DFT results

[r²SCAN] Sr(SCN)2 (space group P-4m2): magnetic moment = 0.00 μB/atom
[r²SCAN] Cu₃NbSe₃S (space group No. 160): magnetic moment = 0.00 μB/atom
[r²SCAN] CsBeNbO₄ (space group No. 216): magnetic moment = 0.00 μB/atom
[r2SCAN+rVV10] NaGe₂Si₄ (space group No. 63): magnetic moment = 0.00 μB/atom
[r²SCAN] NaRa₂Pt₂ (space group No. 166): magnetic moment = 0.09 μB/atom
[r2SCAN+rVV10] PbZnVO₄(OH) (lead zinc vanadate hydroxide) (space group No. 19): magnetic moment = 0.00 μB/atom
[r2SCAN+rVV10] CsYZnSe₃ (space group No. 63): magnetic moment = 0.00 μB/atom
[r²SCAN] Zr₃Al₄C₆ (space group No. 166): magnetic moment = 0.00 μB/atom
[r2SCAN+rVV10] 4H-cadmium bromide: magnetic moment = 0.00 μB/atom
[r²SCAN] Na₂NiSe₂ (space group No. 36): magnetic moment = 0.00 μB/atom
[PBEsol] ScPd₃Ag (space group No. 8): magnetic moment = 0.00 μB/atom
[PBEsol] BaNbO₂N (space group No. 99): magnetic moment = 0.00 μB/atom
[optB86b-vdW] HgGa₂Te₂Cl₄ (space group No. 10): magnetic moment = 0.00 μB/atom
[r²SCAN] Tl₂SiF₆ (thallium hexafluorosilicate) (space group No. 216): magnetic moment = 0.00 μB/atom
[r²SCAN] Na₄OI₂ (space group No. 139): magnetic moment = 0.00 μB/atom
[r²SCAN] Th₂Cd₁₇ (space group No. 166): magnetic moment = 0.00 μB/atom
[r²SCAN] GdCo4B4 (space group P42/nmc): magnetic moment = 1.07 μB/atom
[r²SCAN] ThAsS (space group No. 129): magnetic moment = 0.00 μB/atom
[r²SCAN] YbBeSi (space group No. 194): magnetic moment = 0.01 μB/atom
[r2SCAN+rVV10] CaPoI (space group No. 129): magnetic moment = 0.00 μB/atom
[r²SCAN] CsVN₂ (space group No. 227): magnetic moment = 0.00 μB/atom
[r²SCAN] KTaOCl₄ (space group No. 12): magnetic moment = 0.00 μB/atom
[r2SCAN+rVV10] Li₂AuI₃ (space group No. 113): magnetic moment = 0.00 μB/atom
[r2SCAN+rVV10] In3AsSe2Br2 (space group Imm2): magnetic moment = 0.00 μB/atom
[r²SCAN] MnRh3P (space group P4/nmm): magnetic moment = 0.00 μB/atom
[r2SCAN+rVV10] AgI₃ (space group No. 5): magnetic moment = 0.00 μB/atom
[r²SCAN] CdZn(SeCN)4 (space group P1): magnetic moment = 0.00 μB/atom
[r²SCAN] PdBe₂Al (space group No. 225): magnetic moment = 0.00 μB/atom
[r²SCAN] Mg₂Rh₄TlSn (space group No. 166): magnetic moment = 0.00 μB/atom
[r²SCAN] BaTb2ZnO5 (space group Pnma) (remark: 4f moments left out): magnetic moment = 0.00 μB/atom
[r²SCAN] SrPt3Tl2 (space group P6/mmm): magnetic moment = 0.00 μB/atom
[r²SCAN] Ca2PdB2N2 (space group Immm): magnetic moment = 0.00 μB/atom